First-principles data

| crystal | symmetry | theory | result |
|---|---|---|---|
| HfTi$_2$Zn intermetallic | P4/mmm, tetragonal | HSE | lowest ω$_{opt}$(Γ) (< 0 if imaginary) 123.3 1/cm |
| AgGaAl$_5$ intermetallic | P4/mmm, tetragonal | HSE | formation energy from the elements 0.1 eV per atom |